With LDA, we obtain for a substitutional cadmium impurity at the aluminum site (4-fold site) in Ca2Al2O5 [Ima2] (1/8 substitution) (remark: doubtful: the moment doesn't fit the electron count, so bands are partly filled on this k-mesh) a total magnetization of the cell of 0.777 Bohr magnetons and a largest single-site spin moment (m_max) of 0.106 Bohr magnetons. Calculations on the neutral phosphorus vacancy (next to 3 Al and 1 In) in InAl5P6 [C222] (24-site supercell) with SOGGA11-X (remark: doubtful) yield a total magnetization of the cell of 0.250 Bohr magnetons and a largest single-site spin moment (m_max) of 0.020 Bohr magnetons. With r²SCAN+D3(BJ), we obtain for a neutral H interstitial in LuSBr [Pmmn] (24-atom cell) a total magnetization of the cell of 1 Bohr magnetons and a largest single-site spin moment (m_max) of 0.399 Bohr magnetons. With r²SCAN, we obtain for a neutral strontium self-interstitial in SrPdF6 [R-3] (32-site supercell) a total magnetization of the cell of 2 Bohr magnetons and a largest single-site spin moment (m_max) of 1.476 Bohr magnetons. Calculations on Sb substituting for Ni in H2NiC2N4 [Pnnm] (1 in 4) with TPSS yield a total magnetization of the cell of 5 Bohr magnetons and a largest single-site spin moment (m_max) of 1.432 Bohr magnetons. Calculations on a substitutional arsenic impurity at the tellurium site in CsRbTeSe [P3m1] (1/9 substitution) with HSE yield a total magnetization of the cell of 1 Bohr magnetons and a largest single-site spin moment (m_max) of 0.323 Bohr magnetons. Calculations on Br substituting for O in beta-cristobalite SiO2 [I-42d] (1 in 16) with HLE17 yield a total magnetization of the cell of 1.001 Bohr magnetons and a largest single-site spin moment (m_max) of 0.221 Bohr magnetons. Calculations on a substitutional gold impurity at the titanium site in TiS3 [P21/m] (1/8 substitution) with rVV10 (remark: doubtful: the moment doesn't fit the electron count, so bands are partly filled on this k-mesh) yield a total magnetization of the cell of 0.785 Bohr magnetons and a largest single-site spin moment (m_max) of 0.158 Bohr magnetons. Calculations on a substitutional silicon impurity at the selenium site in rock-salt MgSe (1/27 substitution) with DD-r²SCANH yield a total magnetization of the cell of 2 Bohr magnetons and a largest single-site spin moment (m_max) of 0.439 Bohr magnetons. With LAK, we obtain for Ca substituting for Mg in MgVO2 [I41/amd] (1 in 8) a total magnetization of the cell of 0.000 Bohr magnetons and a largest single-site spin moment (m_max) of 2.546 Bohr magnetons. Calculations on Te substituting for I (4-fold site) in RbMnI3 [P-1] (1 in 18) with GGA-PBEsol yield a total magnetization of the cell of 1 Bohr magnetons and a largest single-site spin moment (m_max) of 4.196 Bohr magnetons. Calculations on a substitutional silver impurity at the copper site in CuWO3F2 [P21/m] (1/4 substitution) with GGA-PBEsol yield a total magnetization of the cell of 4 Bohr magnetons and a largest single-site spin moment (m_max) of 0.697 Bohr magnetons. With GGA-PBEsol, we obtain for a neutral bismuth antisite on the lanthanum site (site 2 of 2) in La2BiFeO6 [R3] (30-site supercell) a total magnetization of the cell of 15 Bohr magnetons and a largest single-site spin moment (m_max) of 3.891 Bohr magnetons. Calculations on a substitutional iron impurity at the manganese site in Ge2MnSe4 [R-3m] (1/4 substitution) with HISS yield a total magnetization of the cell of 15.65 Bohr magnetons and a largest single-site spin moment (m_max) of 4.345 Bohr magnetons. With LDA, we obtain for a substitutional chromium impurity at the manganese site in Mn2SCl2 [C2/m] (1/12 substitution) a total magnetization of the cell of 1 Bohr magnetons and a largest single-site spin moment (m_max) of 4.413 Bohr magnetons. Calculations on S substituting for Br in Fr2LuAgBr6 [I4/mmm] (1 in 18) with GGA-PBEsol yield a total magnetization of the cell of 1 Bohr magnetons and a largest single-site spin moment (m_max) of 0.423 Bohr magnetons.